Simulation summary

| compound | space group | system | method | remark | substitution energy [eV] |
|---|---|---|---|---|---|
| monoclinic BiScK2Te4 | P2/m | As on the Te site (next to 2 Bi, 3 K and 1 Sc), 1/16 substitution | r2SCAN+SOC | doubtful: it includes the strain energy of another functional's geometry | 1.51 |
| trigonal Sn5Ge7 | P3 | P on the Ge site (next to 1 Ge and 3 Sn), 1/21 substitution | hybrid DFT (HSE06) | doubtful | 0.20 |
| V2Se3 | Cm | Mn substituting for V (site 2 of 3), 1 in 12 | vdW-DF2 | doubtful: it includes the strain energy of another functional's geometry | -1.61 |
| hexagonal Ir3Ti | P6_3/mmc | Mo on the Ti site, 1/6 substitution | DFT (PBEsol) | - | 0.78 |
| cubic Sn2Ir | Fm-3m | Li on the Sn site, 1/16 substitution | DFT-LDA | doubtful: it includes the strain energy of another functional's geometry | 0.29 |
| orthorhombic FeLi2Br4 | Cmmm | Ga on the Fe site, 1/4 substitution | DFT (PBEsol) | doubtful: two programs disagree under PBEsol | -0.70 |
| hexagonal SnTe2 | P6_3mc | Sb on the Te site (site 1 of 2), 1/16 substitution | hybrid DFT (HSE06) | doubtful: it includes the strain energy of another functional's geometry | 0.16 |
| cubic ZnNiRhSc | F-43m | Co on the Ni site, 1/8 substitution | rev-vdW-DF2 | doubtful: it includes the strain energy of another functional's geometry | 0.25 |
| trigonal Al3InAs2Sb2 | P3m1 | Ge on the As site (next to 4 Al), 1/8 substitution | WC | doubtful: it includes the strain energy of another functional's geometry | 0.99 |
| 2H delafossite AlAgO2 | - | Cu on the Ag site, 1/8 substitution | rev-vdW-DF2 | doubtful: it includes the strain energy of another functional's geometry | -0.21 |
| orthorhombic NiTi4C2 | Cmcm | Mn on the Ni site, 1/6 substitution | DFT (PBEsol) | - | 0.95 |
| triclinic In3N2P | P1 | S on the N site (site 2 of 4), 1/16 substitution | DFT (PBEsol) | doubtful | -1.07 |
| β1-Cu3Al | Fm-3m | Hg substituting for Al, 1 in 8 | DFT (PBEsol) | - | 1.27 |
| hexagonal GaTi2N | P6_3/mmc | Sn on the Ti site, 1/16 substitution | DFT (PBEsol) | - | 4.42 |
| hexagonal Ga5Ba5Si | P-6m2 | Sb on the Si site, 1/4 substitution | BEEF-vdW | doubtful: it includes the strain energy of another functional's geometry | -1.99 |
| orthorhombic Ga4Zn3PtSr2 | C222 | Al on the Zn site (5-fold site), 1/9 substitution | DFT (r2SCAN) | - | 0.05 |
| monoclinic Al4In3As4Sb3 | Cm | Mg on the Al site (site 4 of 4), 1/12 substitution | PET-OMat-S+D3(BJ) (machine-learned potential) | - | 0.20 |
| rhombohedral GaIn5N6 | R3 | C on the N site (site 4 of 4), 1/12 substitution | DFT (PBEsol) | - | 3.20 |
| orthorhombic Ir2Ti3Si3 | Cmcm | Ru on the Ir site, 1/12 substitution | SevenNet-0 (machine-learned potential) | - | 0.35 |
| triclinic BiBr | P-1 | Pb on the Bi site (site 1 of 4), 1/16 substitution | SCAN | doubtful: it includes the strain energy of another functional's geometry | -0.22 |
| c-Si | - | substitutional Br, 1/54 substitution | DFT (PBEsol) | doubtful | 2.08 |
| orthorhombic CuAgS | Cmcm | Se on the S site, 1/8 substitution | DFT (PBEsol) | - | 0.29 |
| La5Pb3S | P63/mcm | Bi substituting for Pb, 1 in 12 | DFT (r2SCAN) | - | -0.64 |
| monoclinic ordered Zr0.5Ti0.5Se2 | P2/m | Mg on the Ti site, 1/4 substitution | PET-OMat-S (machine-learned potential) | doubtful: it includes the strain energy of another functional's geometry | 1.80 |